DFT results

- gaseous MoCl2: PBE0-D3(BJ) central-atom-to-ligand Mo-Cl distance 2.263 Å, IAO net atomic charge on the central molybdenum atom 0.82 e, Bader charge of the central Mo atom 1.15 e